First-principles data

Crystal & Symmetry & Case & Method & Remark & Result \\
\hline
(100)-oriented monoclinic Hg$_{2}$As$_{3}$Br surface & C2/c, no. 15 & 8.0 Å thick film & HSE06 & - & ionization energy 5.60 eV \\
tetragonal BiTi$_{7}$ & I4/mmm, no. 139 & neutral antisite Ti on the Bi sublattice (Ti$_\text{Bi}$), 32-atom supercell & OFR2 & - & density of states within about 0.4 eV of the Fermi level 1.356 states/eV per atom \\
triclinic Al$_{2}$Ga$_{2}$S$_{2}$TeSe$_{3}$ & P1, no. 1 & - & PBEsol & - & bulk modulus 31 GPa \\
PbCdSn2S4 & Pm & - & HSE06 & - & calculated smallest direct gap 0.601 eV; hole mass (harmonic mean over directions) 0.222 m_e \\
Sc2AgGa2 & C2/m & (010) surface, 8.5 Å film & r²SCAN+SOC & - & work function 3.99 eV \\
LaSc2In3 & P4/mmm & - & vdW-DF-cx & - & density of states within about 0.4 eV of the Fermi level 0.734 states/eV per atom \\
Nb$_2$WRuO$_8$(010) surface & Cmmm & 10.3 Å thick film & r²SCAN+rVV10 & - & work function 4.02 eV \\
(100)-oriented orthorhombic Ga$_{2}$Ta$_{4}$C surface & Pbam, no. 55 & 10.8 Å thick film & GAM & - & density of states within about 0.2 eV of the Fermi level 0.697 states/eV per atom \\
ordered Al$_{0.5}$Ga$_{0.5}$Te$_{0.25}$Se$_{0.25}$S$_{0.5}$ & Cm & - & LDA & doubtful & electron effective mass 0.36 electron masses \\
orthorhombic CaBa$_{3}$Te$_{4}$ & Cmmm, no. 65 & - & PBEsol+D3(BJ) & doubtful: it includes the strain energy of another functional's geometry & formation energy -1.69 eV per atom \\
Sc2ZrS3 & P63/mmc & neutral S interstitial, 36-atom cell & r2SCAN & - & density of states within about 0.4 eV of the Fermi level 0.472 states/eV per atom \\
orthorhombic Ni$_{12}$PtFe$_{3}$ & Pmmm, no. 47 & neutral antisite Ni on the Fe sublattice (Ni$_\text{Fe}$) (site 1 of 2), 32 atoms per supercell, pure elements as reference & PET-OMat-S (machine-learned potential) & - & formation energy 0.34 eV \\
tetragonal Al$_{5}$CoTa & P4/mmm, no. 123 & substitutional Cu impurity at the Co site (Cu$_\text{Co}$), substitution level 1/4 & vdW-DF-cx & - & density of states within about 0.4 eV of the Fermi level 0.482 states/eV per atom \\
triclinic Ga$_{5}$InSb$_{6}$ & P1, no. 1 & neutral Sb vacancy (V$_\text{Sb}$) (site 2 of 6), 24-atom supercell & HSE06 & - & calculated gap between filled and empty levels 0.000 eV \\
triclinic NiAlTe$_{2}$Br$_{2}$ & P$\bar{1}$, no. 2 & - & r²SCAN-L & - & density of states within about 0.4 eV of the Fermi level 0.323 states/eV per atom \\
monoclinic GaInN$_{2}$ & Pc, no. 7 & neutral Ga vacancy (V$_\text{Ga}$) (site 1 of 2), 32-atom supercell & r2SCAN & - & net spin moment of the cell 3 μB; largest spin moment on one atom 0.611 μB \\
(110)-oriented tetragonal In$_{2}$ScYN$_{4}$ surface & P4mm, no. 99 & 9.4 Å thick film & PBEsol & - & ionization energy 3.93 eV \\
(10$\bar{1}$1)-oriented trigonal Os$_{2}$SrO$_{6}$ surface & P$\bar{3}$1m, no. 162 & 13.6 Å thick film & r2SCAN & - & surface energy 0.75 J/m² \\
rhombohedral Ga$_{7}$Te$_{10}$ & R32, no. 155 & substitutional Au impurity at the Ga site (Au$_\text{Ga}$) (site 1 of 3), substitution level 1/14 & AK13 & - & calculated widest gap near the Fermi level 1.059 eV; calculated gap between filled and empty levels 0.000 eV \\
orthorhombic Pt$_{5}$RhY$_{2}$ & Pbam, no. 55 & neutral interstitial H (H$_\text{i}$), 32 atoms per supercell, pure elements as reference & HSE06 & doubtful: it includes the strain energy of another functional's geometry & formation energy -0.35 eV \\
NbMo2 & I4/mmm & (110) surface, 9.0 Å film & HISS & doubtful: it includes the strain energy of another functional's geometry & surface energy 3.25 J/m² \\
monoclinic Al$_{7}$InAs$_{7}$Sb & Cm, no. 8 & substitutional Sn impurity at the As site (Sn$_\text{As}$) (site 1 of 7), substitution level 1/21 & PBEsol+D3(BJ) & doubtful: it includes the strain energy of another functional's geometry & substitution energy 2.11 eV \\
Ta2NbC3 & P-3m1 & - & PBEsol & - & volume 11.0 Å³ per atom \\
2H-NbS$_{2}$ & - & substitutional Au impurity at the Nb site (Au$_\text{Nb}$), substitution level 1/8 & vdW-DF-cx & - & substitution energy 4.65 eV \\